First-principles data

compound  symmetry  functional  formation energy from the elements [eV/atom]
rhombohedral Ba2FeOsO6  #166  DFT-r2SCAN  -2.2